First-principles data

## KZnBe2F8 (R-3)
HSE06 results
max. abs. magnetic moment per Zn atom (within atomic spheres): 0.20 Bohr magnetons
max. abs. magnetic moment per F atom (within atomic spheres): 0.16 Bohr magnetons

## orthorhombic BaO3U (Imma)
HSE06 results
max. abs. magnetic moment per U atom (within atomic spheres): 1.67 Bohr magnetons

## triclinic Fe2MgO6Y (P1)
HSE06 results
max. abs. magnetic moment per Fe atom (within atomic spheres): 3.94 Bohr magnetons

## monoclinic AgLi2O7P2 (C2/c)
HSE06 results
max. abs. magnetic moment per Ag atom (within atomic spheres): 0.54 Bohr magnetons

## Ag2Ni2RhO6 (C2/m)
HSE06 results
max. abs. magnetic moment per Ni atom (within atomic spheres): 1.05 Bohr magnetons
max. abs. magnetic moment per Rh atom (within atomic spheres): 0.57 Bohr magnetons
max. abs. magnetic moment per O atom (within atomic spheres): 0.16 Bohr magnetons

## triclinic MgO10V4 (P-1)
HSE06 results
max. abs. magnetic moment per V atom (within atomic spheres): 0.74 Bohr magnetons

## monoclinic AgO4Te (C2/c)
HSE06 results
max. abs. magnetic moment per Ag atom (within atomic spheres): 0.49 Bohr magnetons

## Na6Mn3Cl14 (P3)
HSE06 results
max. abs. magnetic moment per Mn atom (within atomic spheres): 4.33 Bohr magnetons